DFT results

Calculations on Mg on the Cu site (Mg_{Cu}) in Cu2MnZrS4 [#42] (substitution level 1/8) with PBEsol yield a net μ_spin per cell of 0.996 μB and a maximum site-projected spin moment of 3.898 μB.

With LDA, we obtain for a neutral Y-on-Mg antisite defect (Y_{Mg}) in MgY2S4 [#36] (28-atom supercell, referenced to the pure elements) (remark: doubtful: it includes the strain energy of another functional's geometry) a ΔE_f of -1.83 eV.